DFT results

According to r²SCAN+rVV10, the reaction SiH4(g) + Cl* → SiH3* + HCl(g) (exchange with a surface group; the two bonds swap partners) at a surface Si atom on Si(001) surface with a 2×1 surface unit cell and Cl termination (2.36 nm² cell) (remark: other bonds change too) has a Si-Si internuclear distance across the new bond in the optimized product structure of 2.35 Å.